First-principles data

DFT (r2SCAN) predicts that Ca7Ir3 (Im-3m) has an energy of formation of -0.29 eV per atom.
DFT (r2SCAN) gives Sc2BrCl2 (C2/m) a density of 3.27 g/cm³, an energy above competing phases of 33 meV/atom and a cohesive energy of 4.25 eV/atom.
PBEsol against the same mixture predicts that Fe2Sc3Al3O12 (Ia-3d) (compare: mixture) has an energy in PBEsol above the mixture of its competing phases of 129 meV per atom.
DFT (r2SCAN) predicts that Au4In3Sn2 (P63/mmc) has a volume of 23.0 Å³ per atom.